First-principles data

formula; space group; system; theory; IP [eV]; measured
(11-20) ordered Ga₀.₇₅Al₀.₂₅N surface; No. 156; 7.9 Å thick layer; PBEsol; 5.8; -
(010) ordered ZnS₀.₄Se₀.₂Te₀.₄ surface; No. 44; 6.2 Å thick layer; PBE; 5.1; -
(11-20) SnSi₂Ge₃ surface; No. 156; slab thickness 8.0 Å, H-passivated; LDA; 4.6; -
(110) SiO₂ surface; No. 82; 6.3 Å thick layer; PBE0@PBE; 9.9; SiO2 (amorphous): ionisation energy = 9.4 eV
(100) ordered SnS₀.₅Se₀.₅ surface; No. 31; 4.1 Å thick layer; r²SCAN; 5.0; -
(11-20) Al₂NP surface; No. 156; 7.0 Å thick layer; BLYP; 5.0; -
(010) ordered PbZr₀.₅Ti₀.₅O₃ surface; No. 38; 8.0 Å thick layer; PBEsol; 5.5; -
(11-20) Ga₂NP surface; No. 160; 7.0 Å thick layer; PBEsol; 5.3; -
(100) BiTaTe₄ surface; No. 31; 3.9 Å thick layer; PBE; 5.4; -
(001) cubic KBH₄ surface; No. 216; 10.0 Å thick layer; PBEsol+D3(BJ); 6.7; -
CrPS4; C2/m; sheet, 1 layer; rev-vdW-DF2; 5.9; -
AlBAs₂; -; (11-20) surface slab, thickness ≈ 9 Å, indexed as {110} in the underlying cubic cell, Sb substituted for the outermost As; LAK; 4.9; -